According to r2SCAN+rVV10, the CaAc2ZrTe6 (010) surface (space group #14) has a surface energy of 0.61 J/m^2.
At the DFT-r2SCAN level, MgPd2Pb (space group #225) shows an enthalpy of formation of -0.47 eV/atom.
According to DFT-r2SCAN, the InSb-I (110) surface has an adsorption energy of the undissociated CH4 molecule with the r²SCAN meta-GGA of -0.09 eV.
At the DFT-r2SCAN level, Ba2ZrNbO6 (space group #147) shows a density ρ of 6.07 g cm⁻³, a decomposition energy ΔEd (compound minus competing phases) of 110 meV atom⁻¹ and a cohesive energy of 6.57 eV/atom.
According to DFT-r2SCAN, InRuO4 (space group P21/c) has a cell volume per atom of 11.7 Å^3/atom.
According to DFT-r2SCAN, KGa2Mo6N9 (space group P-6) has a total density of states (TDOS) at EF of 0.11 per eV per atom.
According to G0W0 from r2SCAN (with r2SCAN's spin-orbit coupling added), Sr3Ta2O8 (space group #15) has a computed Eg^dir (G0W0+SOC) of 6.22 eV and a computed Eg,dir − Eg (G0W0+SOC) of 0.00 eV.
According to DFT-PBEsol, the C14 HfAl2 (10-10) surface has a surface energy of 1.86 J/m^2.